At the PET-OMAD-S (machine-learned potential) level, the (101) facet of Ir-Cu compound Ir$_2$Cu in I4/mcm (t$_{film}$ = 3.5 Å) shows a γ$_{surf}$ of 1.7 J m-2.

At the PET-MAD-S 1.6 (machine-learned potential) level, the wurtzite MgTe(10-10) surface in P6$_3$mc (t$_{film}$ = 16.0 Å) shows a γ$_{surf}$ of 0.3 J m-2.

According to PBE, the As$_2$B$_3$Sb(100) surface in Imm2 (t$_{film}$ = 5.2 Å) (remark: doubtful: it includes the strain energy of another functional's geometry) has a γ$_{surf}$ of 1.3 J m-2.

According to PBEsol, the (11-20) surface of Y3AlN4 in R-3m (5.0 Å film) has a γ$_{surf}$ of 2.4 J m-2.